First-principles data

polar orthorhombic Hf0.5Zr0.5O2 (space group Pca2_1) with 3.12% of the cations replaced by Ta and 1.56% of the anions replaced by N, stress-free, one quasi-random Zr16Hf15TaO63N cell, uniform polarization reversal with oxygen crossing the cation planes, through Pbcm by DFT (LDA) (remark: not checked against measurements) => switching barrier 142.6 meV per formula unit, energy of the reversed state relative to the start, with the dopants left in place 3.4 meV per formula unit, spontaneous polarization (half the charge switched along c) 66.7 μC/cm²
F_ad on free-standing ML 2H-WSe2 by dielectric-dependent range-separated hybrid r2SCAN => most stable charge with Fermi level in mid gap -1 e, highest stable charge 1 e, lowest stable charge -1 e
a free-standing (111) film of 5 cation layers cut from polar orthorhombic (Pca21) ZrO2, polar axis c, with 5 H2O taken up on each face per 46 Å² cell by r2SCAN on r2SCAN+rVV10 geometries (remark: the same calculation in r2SCAN+rVV10 missed its lab check; includes the effect of the field from its faces' net charge) => energy change from the bare film (per H2O taken up, negative if favorable) -1.020 eV
InGaZnO4 (space group R3m) doped with 1.4×10²¹ cm⁻³ Zr on 11.1% of the In sites, crystal with Ga and Zn in separate layers, periodic array of neutral dopants, at the undoped r2SCAN lattice, no spin-orbit coupling by DFT (r2SCAN) (remark: not checked against measurements) => Fermi level above the conduction band edge 1.278 eV
amorphous indium gallium oxide with an atomic In:Ga ratio of 1:1, O atom (bonded to 2 In and 1 Ga; 3.91 Å from the defect) at interstitial H (charge +1; as a hydroxyl; nearest metals Ga at 2.4 Å, In at 2.7 Å, In at 2.8 Å, Ga at 3.1 Å and Ga at 3.3 Å) by LAK on r2SCAN geometries (remark: such values missed their lab check; a learned potential made the glass) => quadrupole coupling C_Q of ¹⁷O 4.57 MHz
α-quartz SiO2 (P3221), Al on Si's site next to Mg on Si's site, charge -1, atom: Mg with 4 O at 1.80 to 2.02 Å, part of the defect by HSE06 ΔSCF on r2SCAN geometries (remark: such values missed their lab check, which had only other elements; the frozen core may make Mg's shifts 10 to 20% too large) => core-level Mg 2p binding-energy shift (relative to Mg on Si's site at charge -2) 2.99 eV
the gas-phase ion-pair formation e⁻ + MoO2Cl → MoO2⁺ + Cl⁻ + e⁻ by r2SCAN-D4//ωB97X-D3(BJ) (remark: not checked against measurements) => thermochemical threshold energy at 0 K 9.71 eV
amorphous Al2O3 with a surface OH density of 7.2 nm⁻², surface O atom (bonded to 3 Al, and to Al of the adsorbate; 1.6 Å below the adsorbate-free surface's top heavy atom) beside reacted AlMe3 (split into C2H6Al (on O) and CH3 (on Al)), coverage 0.90 per nm² by r2SCAN ΔSCF on r2SCAN+rVV10 geometries (remark: its lab check passed, but had no case like this; one small patch, and a learned potential made the glass; the surface is metastable, as it has a lower form; other products may be lower) => core-level O 1s binding energy (from the vacuum level of the adsorbate-free surface, calibrated to one measured line) 536.22 eV, core-level O 1s binding-energy shift (relative to the substrate's own line) 0.19 eV, initial-state part of the O 1s shift (relative to the substrate's own line) 0.35 eV, final-state (screening) part of the O 1s shift (relative to the substrate's own line) -0.16 eV
pristine Cu(111), reaction [C5H7O2]* + Hf(NMe2)4 → NMe2* + [C5H7O2]Hf(NMe2)3* (Hf(NMe2)4 = tetrakis(dimethylamido)hafnium) at a full inhibitor layer of acetylacetone (enol) (bound by Hacac → C5H7O2* + ½ H2; 2.7 per nm²), less one molecule per cell,, 1.48 nm² cell, gas at 10 Pa by transition-state theory on r2SCAN+rVV10 (remark: not checked against measurements; from a constrained structure, not a true saddle; with estimated vibrations) => Arrhenius activation energy of the reaction from the adsorbed state (250 °C) 0.08 eV, log10 of the prefactor of the reaction from the adsorbed state in s⁻¹ (250 °C) 13.1, log10 of the rate constant of the reaction from the adsorbed state in s⁻¹ (250 °C) 12.4, log10 of the forward rate per site in s⁻¹, ignoring the reverse reaction (250 °C) 4.1
thermal Rh ALD recipe on Rh(111) with Rh(HFAC)(CO)2 dosed first and H2O2 second, doses: 10 Pa for 2 s then 100 Pa for 10 s, with 5 s purges, hfac: hexafluoroacetylacetonate by a mean-field microkinetic model on optB88-vdW//rev-vdW-DF2 (worse than guessing on published processes) (remark: this model missed its lab check; depends on steps whose barriers are unknown; the model has no sink for the precursor's carbon, so any that stays limits growth) => lowest temperature of the ALD window (scanned from 50 to 400 °C) 300 °C
gas-phase protolysis Ru(EtCp)(dmpd) + HCl → Ru(dmpd)Cl + EtCpH, EtCpH: 1-ethylcyclopentadiene, dmpd: 2,4-dimethylpentadienyl by r2SCAN-D4//ωB97X-D3(BJ) (remark: the same calculation in ωB97M-V missed its lab check on transition metals' reaction enthalpies) => reaction enthalpy at 298 K 133.2 kJ/mol
the reaction cyclo[CH2CH2CH2CH2CH2CH]* → cyclo[CH2CH2CH2CH2CHCH]* + H* on Mo(110) by rev-vdW-DF2 (remark: not checked against measurements) => reaction energy (each species adsorbed separately) -0.76 eV
gas-phase reaction Li(Me-amd) → Li + Me-amd, Me-amd: N,N'-dimethylacetamidinato by CCSD(T)//PBE0-D3(BJ) (remark: not checked against measurements; the program warned about an electronic state) => bond dissociation enthalpy at 298 K 389.6 kJ/mol
bare NiSi(010), in the setting Pnma, whose b is the shortest axis, Cl atom (bonded to Si of the surface) of reacted SiMeCl3 (split into CH3Cl2Si (on Ni and Si) and Cl (on Si)), coverage 0.89 per nm² by r2SCAN ΔSCF on r2SCAN+rVV10 geometries (remark: its lab check passed, but had no case like this; the thin slab distorts; the surface is metastable, as it has a lower form; other products may be lower) => core-level Cl 2p3/2 binding energy (from the Fermi level, calibrated to one measured line) 198.74 eV
O vacancy near the interface of SiO2 on both polar faces of 4H-SiC, 3.8 Å into the amorphous SiO2 from interface 2, the C face, (000-1), of 4H-SiC against SiO2, at a site bonded to 2 Si, Fermi level at the VBM of 4H-SiC, against O2 molecules by hybrid DFT (HSE06) (remark: one site in one model; not checked against measurements) => formation energy (charge +2) 3.54 eV, formation energy (charge +1) 5.68 eV, formation energy (charge 0) 6.48 eV
a-InGaZnO (In:Ga:Zn = 1:3:2), O atom (neighbours Ga at 1.82 Å (which has 3 O), Ga at 1.88 Å (5 O), Zn at 2.22 Å (5 O); 3.01 Å from the defect) at an O vacancy (charge +1; the missing O was bonded to 1 In and 2 Ga; nearest metals Ga at 1.8 Å, Ga at 1.9 Å, In at 2.7 Å, Zn at 3.4 Å and In at 3.5 Å) by DFT (r2SCAN) (remark: not checked against measurements; a learned potential made the glass; this form is never the stable one in HSE06) => isotropic ¹⁷O hyperfine coupling -57.7 MHz, principal ¹⁷O hyperfine value (smallest in size) -45.3 MHz, principal ¹⁷O hyperfine value (middle in size) -45.7 MHz, principal ¹⁷O hyperfine value (largest in size) -82.0 MHz